When a complex of a B dopant on a Ga site and an O dopant on a N site in hexagonal gallium mononitride (charge +1, Cs symmetry, local vibrational mode: the 2nd highest of 10) is calculated with r2SCAN meta-GGA, the KE(defect B)/KE(mode) is 0.67, the squared amplitude of the normalised mass-weighted eigenvector on one N atom at a distance of 1.54 Å from the defect B is 0.11, the kinetic energy distribution (KED) fraction for the more strongly contributing of 2 N atoms located 1.53 Å from the defect B is 0.08, the fraction of the mode's kinetic energy on an N atom 1.53 Å from the defect's B (smaller fraction of 2 such atoms) is 0.08 and the angle between the c axis and the displacement of the defect B atom is 19 degrees.